OFR2 predicts that Co8C3N (C2/m) (remark: doubtful: it includes the strain energy of another functional's geometry) has a ΔE_mix vs. Pnnm Co2N and Pnnm Co2C of -5.695 meV/atom.
DFT-PBEsol gives neutral Ga(i) in ordered GaP0.8Sb0.2 (Cm) (30-atom cell) a theoretical widest DOS gap near the Fermi level E_F of 0.793 eV and a theoretical energy gap between occupied and unoccupied states of 0.000 eV.